At the HSE06@PBE level, a sheet of MgPb3I8 (space group P2/m) (1 layer) shows a computed E_g (direct) of 3.406 eV.

According to HSE, a two-dimensional (2D) nanosheet of Mo2SeS3 (space group Cm, No. 8) (2 layers) has a computed E_g (direct) of 2.240 eV.

According to HSE03, a neutral H vacancy (site 2 of 2) in CuH2AsO4 (space group Pna21) (32-atom cell) has a computed widest DOS gap near the Fermi level E_F of 1.214 eV, a computed HOMO-LUMO energy gap ΔE_HL of 0.159 eV, a net magnetic moment of the simulation cell (spin only) of 1 Bohr magnetons and a largest atomic spin magnetic moment of 0.406 Bohr magnetons.

At the GGA-PBE level, TiGe2O6 (space group C2) shows a lattice parameter along the a axis of 9.670 angstrom, a lattice constant b of 5.104 angstrom, a lattice constant c of 5.875 angstrom, a density ρ of 3.313 g/cm3, an average nearest-neighbor distance of 1.767 angstrom and a conventional unit-cell parameter β of 91.56 °.